Computed values

PBEsol+SOC predicts that ZrAgZn<sub>2</sub> [Fm-3m] has a second-order elastic constant C<sub>44</sub> of 61.60 GPa, a polycrystalline Poisson's ratio ν (Hill average) of 0.332, a polycrystalline longitudinal sound velocity of 4.622 km/s, a speed of sound (shear waves, polycrystal) of 2.319 km/s and a Debye temperature from elastic wave velocities of 306.1 K.

AM05 gives MoCu<sub>3</sub> [Pm-3m] (remark: not the ground state) a volume per atom of 13 Å³/atom.

LDA predicts that Ni<sub>2</sub>Se [Cmcm] has a frequency of the lowest Γ-point optical mode (negative values denote imaginary frequencies) of 99.12 cm-1.

PBE0+SOC predicts that BeCd<sub>2</sub>ZnTe<sub>4</sub> [R3m] (+3% biaxial strain in the (0001) plane) has a computed E<sub>g</sub> (direct) of 2.175 eV, a strain energy of 13.19 meV atom⁻¹ and an average in-plane stress (tensile positive) of 2.240 GPa.

LDA predicts that Zn<sub>3</sub>CoN [P4/mmm] (+1% uniaxial strain along [001]) has a DOS within ~0.2 eV of E<sub>F</sub> of 0.443 states/eV per atom, a spin polarization around the Fermi energy of -5.09 % and a largest local spin magnetic moment μ<sub>spin</sub> of 0.482 Bohr magnetons.

HISS predicts that lithium niobite (LiNbO<sub>2</sub>) (+1% biaxial strain in the (10-10) plane) has a computed E<sub>g</sub> (direct) of 2.630 eV, a strain energy of 2.202 meV atom⁻¹ and an average in-plane stress (tensile positive) of 3.738 GPa.

r²SCAN+D3(BJ) predicts that strontium orthogermanate [Ama2] (remark: without LO-TO splitting) has a top zone-centre optical mode of 751 cm-1.

r2SCAN gives ZrScAg8 [P4/m] a DOS within ~0.4 eV of E<sub>F</sub> of 0.271 states/eV per atom, a Γ-point frequency of the computational cell's topmost phonon branch of 212.9 cm-1 and a mixing energy relative to ZrAg<sub>4</sub> and ScAg<sub>4</sub> in the I4/m structure of -9.116 meV atom⁻¹.

rVV10 gives SnAs<sub>2</sub>S<sub>2</sub>Te<sub>2</sub> [R3m] a computed energy band gap of 0.0 eV.

HSE06 predicts that Ti5MoCo4 [P4/mmm] has a computed energy band gap of 0.0 eV.

SevenNet-l3i5 (machine-learned potential) predicts that Ta<sub>2</sub>Os [P-3m1] has a bulk modulus of 254 GPa.

TM predicts that Y<sub>2</sub>TiInN [P4/mmm] has a DOS within ~0.2 eV of E<sub>F</sub> of 0.575 states/eV per atom, a spin polarization around the Fermi energy of 7.78 % and a largest local spin magnetic moment μ<sub>spin</sub> of 0.860 Bohr magnetons.

r2SCAN gives OsRuFe<sub>2</sub>P<sub>8</sub> [C2/m] (+1% uniaxial strain along [001]) a strain energy of 2.012 meV atom⁻¹ and a longitudinal stress in uniaxial tension (+) or compression (−) of 4.623 GPa.

r²SCAN+rVV10+SOC gives Pb<sub>2</sub>TeBr<sub>2</sub> [R-3m] a harmonic average of the effective mass of holes over crystal directions of 0.421 m_0.

HLE17 predicts that K<sub>5</sub>H<sub>4</sub>F [Immm] has a harmonic average of the effective mass of holes over crystal directions of 2.749 m_0.

HSE06 predicts that Cd<sub>5</sub>Mn<sub>3</sub>Se<sub>4</sub>Te<sub>4</sub> [R3m] (on the lattice of Cd5Zn3Se4Te4) has a magnetic moment per atom of 0.9 Bohr magnetons per atom.